Computed values

thortveitite-type Sc2Si2O7
functional: MVS
computed bandgap: 5.24 eV

Ti6CuCo5 (#65), +2% biaxial strain in (100), no Poisson relaxation
functional: r2SCAN
mean density of states in a window of roughly ±0.4 eV centred on E_F: 0.695 states/eV per atom
spin polarization ratio near the Fermi energy: 42.54 %
highest spin moment of any atom: 1.512 μB
total energy per atom referenced to zero strain: 11.64 meV per atom
half-trace of the in-plane stress tensor (compression negative): 6.585 GPa